Calculated properties

* CrV2MoN4 [P-3m1], P-3m1 order with 9% unlike pairs: r2SCAN density of states within about 0.4 eV of the Fermi energy 0.461 states/eV per atom, energy measured from that of the P3m1 ordering with an unlike-pair fraction of 9% -0.940 meV/atom